crystal, case, functional, remark, vacancy-mediated migration barrier into an adjacent Ti vacancy [eV]
Zn_Ti substitutional defect in amorphous TiB2, average over sites, DFT-r2SCAN, not checked against measurements; a learned potential made the glass; sites were chosen for an easy hop of the host's atom, 0.62